* ordered CdS₀.₅Se₀.₅ in P4̄m2, +1.5% (110) biaxial strain: Stillinger-Weber (force field) volume per atom 26.7 Å3/atom
* PtMnO4 in Cmmm: rVV10 (remark: doubtful: it includes the strain energy of another functional's geometry) ΔE_f -1.25 eV/atom